compound, symmetry, system, theory, result
Ca1 Mg2 O8 P2, P-3, on the lattice of SrMg2P2O8, r²SCAN, "frequency of the lowest Γ-point optical mode (negative values denote imaginary frequencies) 93.84 cm^-1; relative permittivity εr (electronic contribution, averaged over directions) 2.362; zero-frequency electronic refractive index (directional average) 1.537; linear birefringence (e-ray index minus o-ray index) 0.004"
BaSr2GaO, P4/mmm, -, SevenNet-0 (machine-learned potential), ΔHf -1.3 eV per atom
intermetallic MgTi2Pd3, P4/mmm, -, LDA, mean density of states in a window of roughly ±0.2 eV centred on EF 1.075 states/eV per atom
MgCuO2, Cmme, -1.5% uniaxial strain along [010], PBEsol+U, mean density of states in a window of roughly ±0.2 eV centred on EF 0.244 states/eV per atom
magnesium tungsten phosphide (Mg3WP3), Cmcm, -, GGA-PBEsol, cell volume per atom 18 Å3/atom
Bi2Te3-type In2Te3, R-3m, +2.4% uniaxial strain along [0001], r2SCAN-L, mean density of states in a window of roughly ±0.2 eV centred on EF 0.297 states/eV per atom
K6O2S, P-31m, -, HSE06, cell volume per atom 31 Å3/atom
intermetallic LuNi4Al, F-43m, -, GGA-PBEsol, directionally averaged bare plasma frequency 3.626 eV; mean ρ0 × λ over crystal directions 10.78 10⁻¹⁶ Ω m²; polycrystalline Poisson's ratio ν (Hill average) 0.339; longitudinal wave velocity of the polycrystalline aggregate 5.133 km/s; transverse sound velocity vt of the polycrystalline aggregate 2.533 km/s; elastic Debye temperature θD 360.7 K